compound	space group	case	measured	functional	remark	result
WTiMo2Te8	Cm	-	-	DFT (LDA)	doubtful: it includes the strain energy of another functional's geometry	formation energy -0.23 eV/atom
indium arsenate	P3121, trigonal	in the GaAsO4 lattice	-	DFT-PBEsol	-	mean distance to the nearest neighbour 1.766 Å; mean distance from the In site to its 4 nearest neighbours 2.060 Å
rutile hafnium oxide	-	-	HfO2 (phase not stated): band gap 5.8 eV (approximate value)	SCAN	-	computed band gap 4.43 eV
Cu4In3Sn	Pmm2, orthorhombic	uniaxially strained by +1.2% along [001]	-	MACE-MPA-0 (machine-learned potential)	-	volume 18.3 Å³/atom